compound; case; theory; remark; result
cleavage of the Si–N bond of the silicon nitride cluster model Si(NH2)3-NH2 by HF in aqueous solution; 6 added explicit waters, c(etchant) = 1 mol/L, along the associative path; r2SCAN-D4/SMD//B3LYP-D4; "this method missed its lab check; ωB97M-V's Si-N barriers are far below those from measured etch rates"; "ΔG‡ at 25 °C (maximum rise in G from the reactants or any prior minimum) 25.9 kJ mol⁻¹; common logarithm of the transition-state theory (TST) rate per bond per second in 1 molar etchant at 25 °C 8.3"
Si(SiH3)(OH)2-H cluster (silicon model) with its Si-H bond oxidized by peracetic acid and HF in aqueous solution; +3 explicit H2O, [etchant] = 1 mol/L, preassociated, alternative to the lowest path, single-step oxidation; r2SCAN-D4/SMD//B3LYP-D4; this method missed its lab check; ΔG‡ at 25 °C (maximum rise in G from the reactants or any prior minimum) 54.5 kJ mol⁻¹
aqueous reaction of the OH⁻ ion with Hf(OSiH3)2(OH)–OSiH3 (a molecular model of hafnium silicate) to cleave the Hf–O linkage; microsolvated by 3 additional H2O, c(etchant) = 1 mol/L, bond hydrolysis; PBE0-D3(BJ)/SMD//B3LYP-D4; "this method missed its lab check; the metal has fewer neighbors than in many solids, so may react far more easily than its film; the metal may hold too few waters; ωB97M-V's barriers on metals are below measured ones; forms with a further bridge, which can be much lower, were left out"; "ΔG‡ at 25 °C (maximum rise in G from the reactants or any prior minimum) 54.7 kJ mol⁻¹; common logarithm of the transition-state theory (TST) rate per bond per second in 1 molar etchant at 25 °C 3.2"
aqueous Si(OH)3-N(CH3)SiH3 + HF + H3O⁺ reaction (Si–N cleavage, SiCN cluster model); associative mechanism, 3 additional explicit waters, preformed etchant complex at 1 mol/L; ωB97M-V/C-PCM//B3LYP-D4; "this method missed its lab check; ωB97M-V's Si-N barriers are far below those from measured etch rates"; "ΔG‡ at 25 °C (maximum rise in G from the reactants or any prior minimum) 31.9 kJ mol⁻¹; log10 of the Eyring rate constant per bond (s⁻¹) at 25 °C and 1 M preassociated etchant 7.2"